Simulation summary

RPBE//r²SCAN+rVV10 run on otherwise H-covered Si(001)-2×1, reaction SiH3CH3(g) → SiH2CH3* + H* (dissociative adsorption) at neighbouring atoms of two dimers in one row (bare Si and bare Si), 2.36 nm² cell (remark: r2SCAN+rVV10 missed its lab check on barriers) finished: Ea from the adsorbed state = 0.04 eV, saddle-point energy relative to the separated reactants = 0.12 eV, Ea,rev = 2.09 eV, overall reaction barrier, maximum energy rise from any state to a subsequent state = 0.12 eV